Simulation summary

[r²SCAN+rVV10 with HSE06 band edges] TiO2(100) [P42/mnm]/hexagonal BeO(11-20) interface: valence band lineup (TiO2 measured from BeO) = 0.266 eV, conduction band lineup (TiO2 measured from BeO) = -5.95 eV
[r²SCAN+rVV10] Im-3m Mo(110) on Fddd TiSi2(001): ideal work of separation (W_sep) = 4.67 J/m^2, smallest cross-interface atomic separation = 2.43 Å, Φ(Mo) − Φ(TiSi2) = 0.984 eV
[r²SCAN+rVV10 with HSE06 band edges] cubic Cu(100)/cubic Cu3NbSe4(100) stack (remark: this method failed a lab check: a barrier's change between two metals on one substrate): Schottky barrier height for electrons = 0.531 eV, Schottky barrier height for holes = 1.62 eV
[r²SCAN+rVV10] cubic LaMg(110)/orthorhombic ScGe(010) interface: ideal work of separation (W_sep) = 1.64 J/m^2, smallest cross-interface atomic separation = 2.71 Å, Φ(LaMg) − Φ(ScGe) = 0.516 eV
[r²SCAN+rVV10] bilayer TiBr2 (remark: this method failed a lab check: normal stiffness): normal stiffness = 42.5 GPa/nm
[r²SCAN+rVV10] trigonal NiTe2(0001)/orthorhombic AlInN2(110) [wurtzite (10-10)] interface: smallest cross-interface atomic separation = 2.27 Å, interfacial dipole = 0.487 eV
[r²SCAN+rVV10] I41/a BaWO4(001) on P63/mmc WSe2(0001): ideal work of separation (W_sep) = 0.298 J/m^2, smallest cross-interface atomic separation = 3.12 Å, interfacial dipole = -0.0124 eV
[r²SCAN+rVV10] hexagonal La(0001)/cubic PbSe(111) interface (remark: this method failed a lab check: work of separation): ideal work of separation (W_sep) = 2.12 J/m^2
[revTPSS] monoclinic Mg3Co2Ga7 (space group C2/c): mass per unit volume = 5.84 g/cm3, electronic density of states at the Fermi level N(EF) = 0.39 per eV per atom
[r²SCAN+rVV10] cubic Rb2PtCl6(100)/cubic RbCaF3(100) interface: ideal work of separation (W_sep) = 0.258 J/m^2, smallest cross-interface atomic separation = 2.79 Å, interfacial dipole = 0.0880 eV
[HSE06 with r²SCAN's spin-orbit shift] vertical MoS2/PbFI heterostructure of monolayers: computed band gap of PbFI = 2.77 eV, computed band gap of MoS2 = 2.07 eV
[r²SCAN+rVV10 with HSE06 band edges] R32 Ni3Se2(10-11) on I4/mmm Ba3In2O6(001), fit 2 (remark: this method failed a lab check: a barrier's change between two metals on one substrate): Schottky barrier height for electrons = 0.155 eV, Schottky barrier height for holes = 1.96 eV
[r²SCAN+rVV10 with HSE06 band edges] cubic InP(110)/orthorhombic ScAlN2(010) [wurtzite (10-10)] interface: valence band lineup (InP measured from ScAlN2) = 1.17 eV, conduction band lineup (InP measured from ScAlN2) = -1.66 eV
[r²SCAN+rVV10 with HSE06 band edges] tetragonal SnO(001)/cubic Ar(100) interface: valence band lineup (SnO measured from Ar) = 6.64 eV, conduction band lineup (SnO measured from Ar) = -3.53 eV
[a dielectric-dependent hybrid+SOC] K0.5Na0.5Ta0.5Nb0.5O3/La0.5Bi0.5Ga0.25Sc0.75O3 on SrTiO3(001): valence band lineup (K0.5Na0.5Ta0.5Nb0.5O3 measured from La0.5Bi0.5Ga0.25Sc0.75O3) = -1.08 eV, computed band gap of K0.5Na0.5Ta0.5Nb0.5O3 = 3.52 eV, computed band gap of La0.5Bi0.5Ga0.25Sc0.75O3 = 3.71 eV
[r²SCAN+rVV10 with HSE06 band edges] P-4m2 Ga2AsP(112) [zincblende (110)] on Immm Sr2PdO3(001): valence band lineup (Ga2AsP measured from Sr2PdO3) = 0.446 eV, conduction band lineup (Ga2AsP measured from Sr2PdO3) = 0.176 eV
[r²SCAN+rVV10 with HSE06 band edges] hexagonal AlN(10-10)/orthorhombic ZrO2(100) interface: valence band lineup (AlN measured from ZrO2) = 1.64 eV, conduction band lineup (AlN measured from ZrO2) = 1.78 eV
[r²SCAN+rVV10] cubic YPt2(110)/cubic Ba3SnO(110) interface: ideal work of separation (W_sep) = 1.69 J/m^2, smallest cross-interface atomic separation = 2.62 Å, Φ(YPt2) − Φ(Ba3SnO) = 2.36 eV
[r²SCAN+rVV10] hexagonal WS2(0001)/GaSe(0001) [P63/mmc] interface: ideal work of separation (W_sep) = 0.251 J/m^2, smallest cross-interface atomic separation = 3.52 Å, interfacial dipole = 0.0482 eV
[DFT (r2SCAN)] orthorhombic Ti5Si4 (space group Pnma): energy released on reaction with solid magnesium = 0.00 eV per Mg atom, weight gain in the first step of magnesium uptake = 0.0 %
[r²SCAN+rVV10 with HSE06 band edges] monolayer WSe2 on NiSi2(111) (remark: this method failed a lab check: a barrier's change between two contacts, against spectra): Schottky barrier height for electrons = 0.938 eV, Schottky barrier height for holes = 0.811 eV
[r²SCAN+rVV10] hexagonal Hf(0001)/tetragonal SrWO4(001) interface, lattice match 2 (remark: this method failed a lab check: work of separation): ideal work of separation (W_sep) = 2.64 J/m^2
[r²SCAN+rVV10 with HSE06 band edges] TiSi2(001) [Cmcm]/monoclinic AlWO4(20-1) stack (remark: this method failed a lab check: a barrier's change between two metals on one substrate): Schottky barrier height for electrons = 0.343 eV, Schottky barrier height for holes = 1.99 eV
[r²SCAN+rVV10 with HSE06 band edges] P6/mmm TaB2(10-11) on F-43m NbFeSb(110) (remark: this method failed a lab check: a barrier's change between two metals on one substrate): Schottky barrier height for electrons = 0.365 eV, Schottky barrier height for holes = 0.891 eV
[r²SCAN+rVV10 with HSE06 band edges] R-3m RbTbS2(0001) on R-3m NaHoS2(0001) (remark: 4f levels left out): valence band lineup (RbTbS2 measured from NaHoS2) = -0.0371 eV, conduction band lineup (RbTbS2 measured from NaHoS2) = -0.0223 eV
[r²SCAN+rVV10] Ta2Se/GaS monolayer junction: unrelaxed W_sep = 0.290 J/m^2, interlayer spacing at the contact = 3.32 Å, contact work function = 3.78 eV, vacuum level with the sheet relative to that without it = 0.140 eV
[r²SCAN+rVV10] cubic Cs2ZrCl6(111)/trigonal CaCd2As2(0001) interface: ideal work of separation (W_sep) = 0.318 J/m^2, smallest cross-interface atomic separation = 3.08 Å, interfacial dipole = -0.831 eV
[HSE06+SOC] Al0.375Ga0.625N/AlN interface, strained to Al0.375Ga0.625N (0001): conduction band lineup (AlN measured from Al0.375Ga0.625N) = 0.951 eV, computed band gap of Al0.375Ga0.625N = 4.03 eV, computed band gap of AlN = 5.29 eV
[r²SCAN+rVV10 with HSE06 band edges] monoclinic SrBi2O4(100)/rhombohedral Ba2BiSbO6(10-14) interface: valence band lineup (SrBi2O4 measured from Ba2BiSbO6) = -0.330 eV, conduction band lineup (SrBi2O4 measured from Ba2BiSbO6) = 0.502 eV
[r²SCAN+rVV10] P63/mmc CaIn2P2(0001) on F-43m GaAs(111)B, fit 2: ideal work of separation (W_sep) = 1.69 J/m^2, smallest cross-interface atomic separation = 2.56 Å, interfacial dipole = -0.986 eV
[r²SCAN+rVV10] cubic TiN(100)/orthorhombic BaBr2(100) interface (remark: this method failed a lab check: work of separation): ideal work of separation (W_sep) = 0.349 J/m^2
[r²SCAN+rVV10] P4/mbm Mo3B2(100) on Pm-3m TlBr(110): smallest cross-interface atomic separation = 2.54 Å, interfacial dipole = -0.102 eV